Computed values

crystal; functional; remark; reaction energy with each species adsorbed separately [eV]
reaction CH3C(CH2)CH3* + O* → CH3C(CH2)CH2* + OH* on the Mo(110) surface; r2SCAN+rVV10//rev-vdW-DF2; not checked against measurements; 0.15
elementary step AlF3* + * → AlF2* + F* on Ir(111); optB88-vdW//rev-vdW-DF2; this method puts whole depositions too far uphill; 1.08